Calculated properties

| Crystal | System | Functional | Remark | Result |
|---|---|---|---|---|
| Cl-doped puckered SnS monolayer, Cl on the S sublattice, free-standing | - | r2SCAN+rVV10 | depends on the cell's size; a carrier spreads over the cell; one charge is never the lowest in HSE06 (negative U); such values missed their lab check | transition level above valence band (+1/0) 1.53 eV; transition level below conduction band (+1/0) 0.34 eV; transition level relative to the vacuum level (+1/0) -3.42 eV; transition level above valence band (0/-1) 1.62 eV; transition level below conduction band (0/-1) 0.25 eV; transition level relative to the vacuum level (0/-1) -3.34 eV |
| O vacancy with added 2 H near the interface of Si4O5N2 on Si(001) | 0.3 Å from interface 1 on the amorphous Si4O5N2 side | TASK | one site in one model; one charge is only metastable; the passivant doesn't stay bonded at the defect; the same calculation in HSE06 missed its lab check | transition level above valence band of Si (+2/+1) -0.05 eV; transition level above valence band of Si (+2/0) -1.33 eV; transition level above valence band of Si (+1/0) -2.61 eV |
| neutral Be atom interacting with a neutral Nb atom in vacuum | energetically most favorable electronic state identified | scalar-relativistic r2SCAN | - | highest occupied orbital energy (1.4 Å apart) -4.75 eV; highest occupied orbital energy (1.5 Å apart) -4.78 eV; highest occupied orbital energy (1.6 Å apart) -4.46 eV; highest occupied orbital energy (1.8 Å apart) -3.68 eV; highest occupied orbital energy (2 Å apart) -3.53 eV; highest occupied orbital energy (2.2 Å apart) -3.46 eV |
| Al-terminated RuAl(100) slab with Cl substituted at one Al site 5.8 Å below the surface | - | rev-vdW-DF2 | - | height of Cl above the clean surface's top atoms -5.43 Å; displacement of Cl from the lattice site 0.37 Å; distance from Cl to the nearest Ru 2.35 Å; distance from Cl to the nearest Al 2.76 Å; Bader charge of Cl -0.45 e; largest displacement of a host atom 0.15 Å |
| Hf(OiPr)4 adsorbed on amorphous SiO2 with 4.1 Si-CH3 per nm² | coverage 0.34 per nm², intact | ωB97M-V//r2SCAN+rVV10 | not checked against measurements; one small patch, and a learned potential made the glass; counts from the monomer, though the vapour can be largely dimers; at best metastable, as a reacted form is lower in r2SCAN+rVV10 | adsorption energy (negative if bound) -1.08 eV |
| gas-phase electron–CFBr2 collision process yielding the CFBr⁺ fragment ion, a neutral Br atom and 2 free electrons | - | B2GP-PLYP-D3(BJ)//ωB97X-D3(BJ) | not checked against measurements | thermochemical threshold energy at 0 K 11.67 eV |
| elementary step SiCl2* → SiCl* + Cl* on Si-covered Mo(110) with 14.3 preadsorbed Si atoms per nm² | cell cross-section 1.12 nm^2 | harmonic transition-state theory on optB88-vdW//rev-vdW-DF2 | the same calculation in rev-vdW-DF2 missed its lab check on clean surfaces' barriers | log10 of the backward rate constant in s⁻¹ (300 °C, per site at unit coverages) 6.4; log10 of the reaction probability per collision from the gas (300 °C) 0.0 |
| gas-phase reaction AsEt3 → AsEt2 + Et | - | a collision-limit estimate on r2SCAN-D4//PBE0-D3(BJ) | not checked against measurements | log10 of an upper bound on the high-pressure rate constant in s⁻¹ (200 °C) -5.7; log10 of an upper bound on the high-pressure rate constant in s⁻¹ (300 °C) -1.2; log10 of an upper bound on the high-pressure rate constant in s⁻¹ (400 °C) 1.9 |
| the reaction H2* → 2 H* on Ru(0001) precovered with 2.5 (Cp) per nm² | 1.59 nm² cell | rev-vdW-DF2 | this method missed its lab check on clean surfaces' barriers; an adsorbed state may be short-lived; the top lies below the separated reactants or products | activation barrier from the adsorbed reactant -0.03 eV |
| Si(OH)(CH3)2(OSiH3) + HF → SiF(OH)(CH3)2 + SiH3(OH) (in water) | 1 mol dm⁻³ in pure water, undissociated forms, no explicit solvent | LC-ωPBE-D3(BJ)/SMD//B3LYP-D4 | checked against only a few measurements; the continuum hydrates HF too weakly | Gibbs energy of reaction at 25 °C -32.8 kJ/mol |
| zinc-blende BP | interstitial Cr, charge state 0, 1×10²⁰ defects per cm³ | r2SCAN + T-matrix and Boltzmann transport | this method missed its lab check | mean phonon-defect scattering rate from the force-constant change alone (1.5 THz) 0.030 ns⁻¹; mean phonon-defect scattering rate from the force-constant change alone (2 THz) 0.099 ns⁻¹; mean phonon-defect scattering rate from the force-constant change alone (3 THz) 0.58 ns⁻¹; mean phonon-defect scattering rate from the force-constant change alone (4 THz) 2.3 ns⁻¹; mean phonon-defect scattering rate from the force-constant change alone (6 THz) 50 ns⁻¹; mean phonon-defect scattering rate from the force-constant change alone (8 THz) 180 ns⁻¹ |
| amorphous HfO2 with 6.7 OH per nm² | reaction [C5H13O2Si]* + Hf(NEtMe)4 → NEtMe* + [C5H13O2Si]Hf(NEtMe)3* (Hf(NEtMe)4 = tetrakis(ethylmethylamido)hafnium) at a full inhibitor layer of trimethoxy(propyl)silane (bound by Si(nPr)(OMe)3 + H* → SiC5H13O2* + CH4O; 2.5 per nm²), 1.19 nm² cell | optB88-vdW//r2SCAN+rVV10 | not checked against measurements; from a constrained structure, not a true saddle; one patch of a glass that a learned potential made | transition-state energy (relative to the separated reactants) 1.64 eV; activation barrier (from the adsorbed state) 2.69 eV |